First-principles data

Compound & Space group & System & Method & Remark & Electron affinity [eV] & lab value \\
\hline
tetragonal MgO (100) & P4₂/mnm & 8.3 Å thick film & r²SCAN+D4 & - & 2.07 & MgO (Fm-3m): electron affinity = 0.85 eV \\
trigonal GaScO₃ & P3m1 & two-dimensional structure, 1-layer & r²SCAN+rVV10 & doubtful & 4.42 & - \\